Computed values

PBE+D3 predicts that a (100) slab of ε-Ag₃Sn (space group No. 59) (9.8 Å thin film) has a WF of 4.5 eV. r²SCAN predicts that a (101̄0) slab of NiAs-type vanadium phosphide (10.7 Å thin film) has a WF of 4.8 eV. PBEsol gives a (112̄0) slab of ordered Sn₀.₂₅Si₀.₇₅C (space group No. 156) (4.8 Å thin film) a WF of 5.0 eV. PBE+D3(BJ) gives a (110) slab of AgPAsI (space group No. 25) (11.0 Å thin film) (remark: doubtful: the cells may differ in a second way, such as a distortion that only some of them made, so their differences needn't come from the stated change) a WF of 4.8 eV. LDA predicts that a (100) slab of gallium antimonide (space group No. 119) (10.9 Å thin film) has a WF of 4.5 eV. When GaSb (F-43m) is measured, the work function is 4 eV (single crystal, (100) face, p-type). r²SCAN gives a 2D sheet of HfTiS₂Se₂ (space group No. 10) (number of layers: 1) a WF of 5.6 eV. PBE+D3(BJ) predicts that the (100) surface of GaIn2NAs2 (space group I-4m2) (6.0 Å film) has a WF of 4.5 eV. PBE+D3(BJ) gives a (001)-oriented film of lanthanum dicarbide (~13 Å thick, outermost C replaced by Si) a WF of 5.1 eV.